Simulation summary

When Ba2SrWO6 (space group P21/c) is calculated with an optimally tuned hybrid (PBE-based, with a spin-orbit correction), the calculated direct–fundamental bandgap difference (optimally tuned hybrid functional) is 0.08 eV.

We ran an optimally tuned hybrid (PBE-based, with a spin-orbit correction) on tetragonal scheelite bismuth orthovanadate (space group I41/a) and found that its calculated direct–fundamental bandgap difference (optimally tuned hybrid functional) is 0.08 eV.